First-principles data

Crystal, Symmetry, Functional, Result
orthorhombic Ni₂TaTe₂, Pnma, DFT (PBE), ρ 8.36 g cm⁻³; formation energy with respect to competing phases 4 meV/atom; cohesion energy 4.87 eV per atom; electronic density of states at the Fermi level N(E_F) 0.53 per eV per atom
cubic PbCr₂O₄, Fd3̄m, r²SCAN+U, maximum magnetic moment on an individual atom 2.53 μB; saturation magnetisation μ_0M_s 0.79 T; FM stabilisation energy against the most favourable competing order 8 meV per magnetic atom